First-principles data

formula; symmetry; system; functional; remark; electron band mass [mₑ]
BaPbSn2O6; Amm2; (001) biaxial strain, ε = +1%; AM05; -; 0.42
Rb2Na3Br5; C2/m; -1% uniaxial strain along [001]; PBEsol; -; 0.34
Li9BiSb2; Immm; (001) biaxial strain, ε = +1.5%; r2SCAN; doubtful; 0.35
Mg2ZnHgSSe3; Pm; pressurized to 4 GPa; HSE06; -; 0.15